Calculated properties

In2Bi2Se5 (P-3m1), neutral Se vacancy (next to 6 In), 36-atom cell, from the pure elements by r²SCAN+D3(BJ)-ATM (remark: doubtful) -> defect formation energy 1.57 eV
SnGe6 (Imm2, orthorhombic), As_Ge center (site 2 of 7), substitution level 1/24 by GGA-PBEsol (remark: doubtful: it relaxed to a cell whose proportions differ from the given one's by over 8%) -> ΔE_sub 0.49 eV
W2B3 (Imm2) by r²SCAN+SOC -> average DOS within approximately ±0.2 eV of the Fermi level 0.251 states/eV per atom
Pb2CdTe3 (P-3m1), (10-10) surface, 11.6 Å film by N12-SX -> ionization potential 4.86 eV
Zr2N2O (C2/m, monoclinic) by r²SCAN+D3(BJ)-ATM -> calculated smallest valence-to-conduction band gap at the same k-point 2.282 eV
SrIrZn2 (R-3m) by HSE -> calculated E_gap 0.00 eV
CuZn2GaTe4 (I-42m), Br substituting for Te, 1 in 16 by PET-OMAD-S (machine-learned potential) -> ΔE_sub 0.21 eV
orthorhombic BeSiN2 (Pna21), W substituting for Si, 1 in 16 by HISS -> calculated energy gap between occupied and unoccupied states 3.178 eV, total magnetic moment per cell 2 μ_B, maximum atom-resolved spin moment 0.974 μ_B